First-principles data

Q: What does rev-vdW-DF2 + harmonic transition-state theory give for outward hydrogen transport at the (111)-oriented copper surface (the most weakly bound atom of an adsorbed layer of 9.9 H atoms/nm² (5 per cell), with the others left on the surface, from its most stable site up to 2.15 Å deep to that on the surface, no tunneling) (remark: not checked against measurements; the saddle leads to a state with another adatom moved)?
A: The log₁₀ k (T = 200 °C, k in s⁻¹) is 10.0, the log₁₀ k (T = 300 °C, k in s⁻¹) is 10.5 and the log₁₀ k (T = 400 °C, k in s⁻¹) is 10.8.

Task: estimate the transition-state theory with Eckart tunneling on ωB97M-V//ωB97X-D3(BJ) result for the gas-phase reaction MoO2Br2 + Si(NH2)(OSiH3)3 → MoO2(NH2)Br + SiBr(OSiH3)3 (second reactant: a molecular model of an amino group on oxide; surface modeled: silicon oxynitride) (remark: not checked against measurements; another of the model's groups binds in the highest saddle, which may lie too low).
Answer: high-pressure-limit log₁₀(reaction efficiency per collision) at 100 °C -12.4, high-pressure-limit log₁₀(reaction efficiency per collision) at 200 °C -11.7, high-pressure-limit log₁₀(reaction efficiency per collision) at 300 °C -11.2 and high-pressure-limit log₁₀(reaction efficiency per collision) at 400 °C -10.8

Q: What does r2SCAN ΔSCF on r2SCAN+rVV10 geometries give for a Cl atom (bonded to O and Zr of the surface; accepting an H bond from O) of reacted Cl2 (split into Cl (on Zr) and ClHO (with OH from the slab, on Zr)) on hydroxylated m-ZrO2(-111) at a bridging OH coverage of 4.5 nm⁻² (at a coverage of 0.75/nm²) (remark: not checked against measurements; other products may be lower)?
A: The initial-state term of ΔE_B(Cl 2p3/2) relative to Cl bonded to Cl in gaseous Cl2 is -0.16 eV.

Q: What does rev-vdW-DF2//r2SCAN+rVV10 give for the reaction [C2H3N3]* + Ru(tmm)(CO)3 → [C2H3N3]Ru(tmm)(CO)2* + CO (Ru(tmm)(CO)3 = tricarbonyl(trimethylenemethane)ruthenium) at a full inhibitor layer of 1,2,4-triazole (bound by triazole → C2H3N3*; 3.8 per nm²) on clean Ru(0001) (simulation cell cross-section 1.57 nm²) (remark: not checked against measurements; the separated products may be too high)?
A: The reaction energy including product desorption, relative to the separated reactants is 0.93 eV.

Task: estimate the optB88-vdW//r2SCAN+rVV10 result for MoOF4 adsorbed on a full inhibitor layer of (dimethylamino)trimethylsilane (bound by SiMe3(NMe2) + H* → SiC3H9* + C2H7N; 2.8 per nm²) on amorphous SiO2 with 4.1 OH per nm² (1.45 nm² cell) (remark: not checked against measurements; one patch of a glass that a learned potential made; the slab has a lower form).
Answer: molecular adsorption energy (negative if bound) -0.58 eV

Q: What does RPBE on r2SCAN+rVV10 geometries give for one Ir atom on free-standing pristine monolayer InSe (remark: the same calculation in r2SCAN+rVV10 missed its lab check)?
A: The maximum binding energy over all sites, relative to the free atom (positive = bound) is 4.55 eV and the transition-state energy for penetration relative to the free atom is -2.78 eV.

Task: estimate the B3LYP-D4/C-PCM result for the fourth transition state in the aqueous cleavage of the Si-N bond of SiF3-N(SiH3)2 (a cluster model of silicon nitride) by water (helped by H3PO4) (3 further explicit waters, etchant at 1 mol/L, associative path; at this point: Si-N breaks).
Answer: silicon–nitrogen separation along the bond to the leaving group 2.347 Å and abs(ν_imag) 178 cm-1

Q: What does r2SCAN give for the hydrogen interstitial next to the hydrogen interstitial (H_i–H_i) in h-boron nitride (at the measured lattice, charge 0, nearly C2h symmetry, atom: the other of the defect's two H, with 1 H as neighbours)?
A: The Einstein frequency along the stiffest axis (all other atoms fixed) is 3169 cm-1, the ν̃_E (intermediate-stiffness axis, all other atoms fixed) is 854 cm-1 and the Einstein-oscillator wavenumber ν̃_E for one atom vibrating along its axis of smallest force constant in an otherwise rigid lattice is 361 cm-1.